Calculated properties

* FeIr3 (space group I4/mmm, No. 139): r²SCAN colour CIELAB (L*) 86, colour CIELAB (a*) -1, colour CIELAB (b*) -2, colour CIELAB (C*) 2
* Y2Pd2Zn15 (space group R-3m): r²SCAN colour CIELAB (L*) 80, colour CIELAB (a*) 5, colour CIELAB (b*) 1, colour CIELAB (C*) 5
* Ni3Pt4Al (space group I4/mmm, No. 139): r²SCAN colour CIELAB (L*) 83, colour CIELAB (a*) 3, colour CIELAB (b*) 0.00, colour CIELAB (C*) 3
* In3Ga7Sn2 (space group P2/m): r²SCAN colour CIELAB (L*) 93, colour CIELAB (a*) 0.00, colour CIELAB (b*) 0.00, colour CIELAB (C*) 0.00
* Zr6RuBi2 (space group P-62m): r²SCAN colour CIELAB (L*) 77, colour CIELAB (a*) 1, colour CIELAB (b*) 5, colour CIELAB (C*) 5
* Ni2RhPtSi2 (space group P4mm, No. 99): r²SCAN colour CIELAB (L*) 77, colour CIELAB (a*) -1, colour CIELAB (b*) 2, colour CIELAB (C*) 2
* MnPtGa (space group P-62m, No. 189): r²SCAN colour CIELAB (L*) 76, colour CIELAB (a*) -3, colour CIELAB (b*) 1, colour CIELAB (C*) 4
* NiRh2Al3 (space group P4/mmm, No. 123): r²SCAN colour CIELAB (L*) 73, colour CIELAB (a*) 1, colour CIELAB (b*) 4, colour CIELAB (C*) 4
* Ag2Nb3TeS6 (space group Amm2): r²SCAN colour CIELAB (L*) 68, colour CIELAB (a*) 2, colour CIELAB (b*) -5, colour CIELAB (C*) 5
* CaPdAl (space group Pbcm, No. 57): r²SCAN colour CIELAB (L*) 81, colour CIELAB (a*) -1, colour CIELAB (b*) 2, colour CIELAB (C*) 3
* yttrium monobismuthide (space group P63/mmc, No. 194): r2SCAN+rVV10 colour CIELAB (L*) 70, colour CIELAB (a*) 0.00, colour CIELAB (b*) -3, colour CIELAB (C*) 3
* LaFeNi2 (space group R-3m, No. 166): r²SCAN colour CIELAB (L*) 80, colour CIELAB (a*) -4, colour CIELAB (b*) 3, colour CIELAB (C*) 4
* MgZr6In (space group Pm-3, No. 200): r²SCAN colour CIELAB (L*) 84, colour CIELAB (a*) 0.00, colour CIELAB (b*) 0.00, colour CIELAB (C*) 0.00
* BaMgRhGa2 (space group P4/mmm, No. 123): r²SCAN colour CIELAB (L*) 73, colour CIELAB (a*) 1, colour CIELAB (b*) -6, colour CIELAB (C*) 6
* Ti4Nb2In2C (space group I4/mmm): r²SCAN colour CIELAB (L*) 77, colour CIELAB (a*) 0.00, colour CIELAB (b*) -1, colour CIELAB (C*) 1
* SrTeSe2 (space group Pm, No. 6): r2SCAN+rVV10 colour CIELAB (L*) 67, colour CIELAB (a*) 0.00, colour CIELAB (b*) -1, colour CIELAB (C*) 1
* Cu4Zn5Si (space group C2/m, No. 12): r²SCAN colour CIELAB (L*) 86, colour CIELAB (a*) 1, colour CIELAB (b*) 3, colour CIELAB (C*) 3
* TiFe4Ga (space group F-43m, No. 216): r²SCAN colour CIELAB (L*) 81, colour CIELAB (a*) 2, colour CIELAB (b*) 3, colour CIELAB (C*) 4
* Sr2NiRuIn4 (space group Amm2, No. 38): r²SCAN colour CIELAB (L*) 75, colour CIELAB (a*) 7, colour CIELAB (b*) 3, colour CIELAB (C*) 8
* Rh2GeSi (space group Pmn21): r²SCAN colour CIELAB (L*) 75, colour CIELAB (a*) -3, colour CIELAB (b*) -1, colour CIELAB (C*) 3
* YRhC2 (space group Amm2): r²SCAN colour CIELAB (L*) 68, colour CIELAB (a*) 3, colour CIELAB (b*) 4, colour CIELAB (C*) 5
* Ti5Mo4Zn (space group P4/mmm): r²SCAN colour CIELAB (L*) 77, colour CIELAB (a*) 1, colour CIELAB (b*) -1, colour CIELAB (C*) 1
* Sr2In3Sn3 (space group Pmmm): r²SCAN colour CIELAB (L*) 90, colour CIELAB (a*) 1, colour CIELAB (b*) 0.00, colour CIELAB (C*) 1
* PtGeSe (space group P21/c, No. 14): r²SCAN colour CIELAB (L*) 77, colour CIELAB (a*) 0.00, colour CIELAB (b*) 0.00, colour CIELAB (C*) 0.00